- a-Ge$_{9}$Te$_{84}$S$_{7}$: r2SCAN+rVV10 (remark: a learned potential made the glass; its conductivities tend to be high) Cahill-Pohl minimum thermal conductivity at 300 K 0.23 W m-1 K-1, Cahill-Pohl minimum thermal conductivity at high temperature 0.23 W m-1 K-1, longitudinal speed of sound 2.17 km/s, shear wave velocity 1.15 km/s
- amorphous 40.8Al$_{2}$O$_{3}$·49.3ZrO$_{2}$·9.9HfO$_{2}$: r2SCAN+rVV10 (remark: a learned potential made the glass; this method failed its lab check; its conductivities tend to be low) κ$_{AF}$(300 K) 1.12 W m-1 K-1, α(300 K) 0.440 mm²/s
- a-Ge$_{32}$Sb$_{16}$Te$_{21}$Se$_{31}$: r2SCAN+rVV10 (remark: a learned potential made the glass) electronic dielectric constant ε$_{el}$ 15.2, zero-frequency dielectric constant 33.8
- amorphous Hf60Y22Al18 oxynitride with 20% N: r2SCAN+rVV10 (remark: a learned potential made the glass; this method failed its lab check; its conductivities tend to be low) thermal conductivity (Allen-Feldman, 100 K) 0.390 W m-1 K-1, thermal conductivity (Allen-Feldman, 150 K) 0.538 W m-1 K-1, thermal conductivity (Allen-Feldman, 200 K) 0.650 W m-1 K-1, thermal conductivity (Allen-Feldman, 250 K) 0.733 W m-1 K-1, thermal conductivity (Allen-Feldman, 400 K) 0.869 W m-1 K-1, thermal conductivity (Allen-Feldman, 500 K) 0.911 W m-1 K-1
- amorphous As27Sb23Se50: r2SCAN+rVV10 (remark: a learned potential made the glass) mass per unit volume 4.97 g/cc
- a-Ga$_{24}$Se$_{76}$: r2SCAN+rVV10 (remark: a learned potential made the glass; this method failed its lab check; its conductivities tend to be low) κ$_{AF}$(300 K) 0.155 W m-1 K-1, α(300 K) 0.112 mm²/s
- a-La$_{18.18}$Si$_{18.18}$O$_{63.64}$, copper on the silicon site: HSE06 hybrid DFT (remark: this method missed its lab check; a learned potential made the glass; only 3 of 6 sites gave a value) σ[ε$_{vert}$(-1→0) − E$_{VBM}$] over sites 0.09 eV
- a-Ge$_{20}$Sb$_{22}$Se$_{43}$S$_{15}$: r2SCAN+rVV10 (remark: a learned potential made the glass) mass per unit volume 4.59 g/cc
- amorphous 70.7HfO$_{2}$·20.7TiO$_{2}$·8.7La$_{2}$O$_{3}$: r2SCAN+rVV10 (remark: a learned potential made the glass; this method failed its lab check; its conductivities tend to be low) thermal conductivity (Allen-Feldman, 100 K) 0.388 W m-1 K-1, thermal conductivity (Allen-Feldman, 150 K) 0.540 W m-1 K-1, thermal conductivity (Allen-Feldman, 200 K) 0.657 W m-1 K-1, thermal conductivity (Allen-Feldman, 250 K) 0.742 W m-1 K-1, thermal conductivity (Allen-Feldman, 400 K) 0.880 W m-1 K-1, thermal conductivity (Allen-Feldman, 500 K) 0.923 W m-1 K-1
- a-Si$_{56}$C$_{17}$H$_{27}$ (at.%, mass density 2.148 g cm⁻³): r2SCAN with HSE06's shift (remark: a learned potential made the glass; this method failed a lab check: refractive index) n(633 nm) 3.401
- amorphous Al59Sr29Hf12 oxide: r2SCAN+rVV10 (remark: a learned potential made the glass; this method failed its lab check; its conductivities tend to be low) κ$_{AF}$(300 K) 0.805 W m-1 K-1, α(300 K) 0.366 mm²/s
- amorphous Si82La11Mg7 oxynitride with 26% N: r2SCAN meta-GGA (remark: a learned potential made the glass) formation energy per atom (ΔE$_{f}$) -2.443 eV atom⁻¹